Computed values

Calculations on Zn3Se2Te [#44] (-1.5% biaxial strain in the (001) plane) with MN15-L yield a theoretical smallest direct gap of 1.756 eV. Calculations on GaLiAg2F6 [#225] with DD-r2SCANH yield a theoretical smallest direct gap of 7.150 eV. With HISS, we obtain for Sr3PbO4 [Amm2] a theoretical smallest direct gap of 3.019 eV. With DFT-LDA, we obtain for SnCsH [#40] (+1.5% shear strain between [010] and [100]) a theoretical smallest direct gap of 0.831 eV.